Calculated properties

| Formula | Case | Method | Remark | Result |
|---|---|---|---|---|
| bare Mo(110) | surface Mo atom (bonded to 10 Mo, and to N of the adsorbate; 0.1 Å above the adsorbate-free surface's top heavy atom; one of 4 alike) beside the adsorbed product of the step Ti(NMe2)4 → Ti(NMe2)3* + NMe2*, coverage 0.89 per nm² | RPBE ΔSCF on r2SCAN+rVV10 geometries | its lab check passed, but had no case like this; the product may have lower forms | core-level Mo 3d5/2 binding energy (from the Fermi level, calibrated to one measured line) 227.74 eV; core-level Mo 3d5/2 binding-energy shift (relative to the substrate's own line) -0.16 eV |
| 1H-MoSe$_{2}$ monolayer, free-standing, with one top-side Se point vacancy and one Pb atom | - | rev-vdW-DF2 on r2SCAN+rVV10 geometries | not checked against measurements | barrier to pass through the sheet from where it lands (from above) 6.37 eV; barrier to pass through the sheet from where it lands (from below) 4.32 eV |